Computed values

Si on Hf's site near the interface of amorphous HfO2 on amorphous SiO2, 0.3 Å into the amorphous HfO2 from interface 2, at a site bonded to 7 O by HSE (remark: one site in one model) → total spin magnetization in charge state +2 0.00 Bohr magnetons, d(Si–O), shortest bond of the Si atom, q = +2 1.578 Å, IAO partial charge on Si (charge state +2) 1.80 e
near-interface hydrogen interstitial in SiO₂/Si(001) model 2, 1.3 Å into the Si from interface 1, bonded to 2 Si at charge +1, bonded to 1 Si at charge -1 by HSE (remark: one site in one model) → total spin magnetization in charge state +1 0.00 Bohr magnetons, d(H–Si), shortest bond of the H atom, q = +1 1.638 Å, IAO partial charge on H (charge state +1) -0.12 e